| Crystal | Theory | d(N–H) at the transition state for the bond being cleaved [Å] | Transition-state imaginary-mode wavenumber with immobile slab atoms, sign dropped [cm-1] | net Bader charge of the adsorbate at the transition state [e] | Zero-point energy correction to the forward activation energy [eV] |
|---|---|---|---|---|---|
| the reaction Mo(NH3)(CO)* → Mo(NH2)(CO)* + H* on Mo/N-terminated β-Mo2N(001) | rev-vdW-DF2 | 1.37 | 1178 | -0.67 | -0.20 |